First-principles data

According to rVV10, a neutral S vacancy (next to 2 Sn and 1 V) in VSnPtS6 in Cm (27-atom cell, from the pure elements) has a defect formation enthalpy ΔHf of 1.0 eV.